Within rev-vdW-DF2 on r2SCAN+rVV10 geometries, one N atom on free-standing monolayer 1H-MoS₂ with O in place of one S of the upper face (remark: barely checked against measurements; bonds of the sheet break open) is found to have an adsorption energy vs ½ N₂ at the lowest-energy site of 3.39 eV and an energy relative to an adatom on the pristine sheet, at its deepest site of -0.29 eV.